DFT results

A surface Zr atom (bonded to 6 O, and to N of the adsorbate; 1.6 Å below the adsorbate-free surface's top heavy atom) beside intact adsorbed SiH2(NHtBu)2 on hydroxylated monoclinic ZrO<sub>2</sub> (-111) facet with 4.5 μ-OH groups per nm² (coverage 0.75 × 10¹⁴ cm⁻²) was studied in PBEsol ΔSCF on r2SCAN+rVV10 geometries (remark: its lab check passed, but had no case like this; a bond of the surface opens; less sure for a transition metal in a compound), where its core-level Zr 3d5/2 binding-energy shift (relative to the substrate's own line) equals -0.17 eV.